{"compound": "ordered Sn₀.₂Si₀.₈", "space_group": "Cm, no. 8", "system": "neutral Si interstitial (Siᵢ), 30-atom cell", "method": "r2SCAN", "computed energy gap between occupied and unoccupied states [eV]": 0.024}
{"compound": "CdAs₂", "space_group": "I4₁22, no. 98", "system": "substitutional Pb on the As site (Pb_As), 1 in 16", "method": "HSE06", "remark": "doubtful: a hybrid seldom loses a moment, so this one has probably kept a false state from its start", "computed energy gap between occupied and unoccupied states [eV]": 0.000, "net spin magnetisation per cell [μB]": 0.000, "highest spin moment of any atom [μB]": 0.000}
{"compound": "TlMnAsI₆", "space_group": "P312, no. 149", "system": "neutral As interstitial (Asᵢ), 27-atom cell", "method": "PBE0", "computed energy gap between occupied and unoccupied states [eV]": 1.816, "net spin magnetisation per cell [μB]": 14, "highest spin moment of any atom [μB]": 4.533}
{"compound": "In₆GaAs₅Sb₂", "space_group": "Cm, no. 8", "system": "substitutional Al on the In site (Al_In) (site 1 of 6), 1 in 18", "method": "HSE06", "computed energy gap between occupied and unoccupied states [eV]": 0.000}